Compound  System  Theory  Remark  Activation barrier (from the adsorbed state) [eV]  Transition-state energy (relative to the separated reactants) [eV]  Reverse barrier (from the adsorbed products) [eV]  Overall barrier (largest rise from any state to a later one, desorption included) [eV]
α-cristobalite SiO2(101) with 4.9 single silanols per nm²  reaction O-Si(OEt)3* + H2O + H2O → O-Si(OH)(OEt)2* + EtOH + H2O (co-reactant's ligand exchange; following O-H* + Si(OEt)4 → O-Si(OEt)3* + EtOH; the grafted Si is bonded to one O of the surface), 1.63 nm² cell  ωB97M-V//r2SCAN+rVV10  r2SCAN+rVV10 missed its lab check on barriers; a lower path may exist  1.61  0.48  0.89  1.61